* the Σ13 (31-40)[0001] symmetric tilt grain boundary in hcp Os: DFT (r2SCAN) (remark: not checked against measurements) W_sep (work of separation) 5.98 J/m^2
* Ru(0001)-(2×2)-O (0.25 ML, hcp sites), reaction aniline → C6H6N* + H* (by C-H scission, on the surface's metal atoms), 1.01 nm² supercell, gas pressure 10 Pa: transition-state theory on optB88-vdW//r2SCAN+rVV10 (remark: r2SCAN+rVV10 missed its lab check on sticking probabilities) Arrhenius activation energy of the surface reaction starting from the adsorbed state at 250 °C 1.07 eV, log10 of the rate constant from the adsorbed state in s⁻¹ at 250 °C 2.3, log10(k_rev/s⁻¹) at 250 °C 7.7, log10 of the reaction probability per surface collision at 250 °C -0.9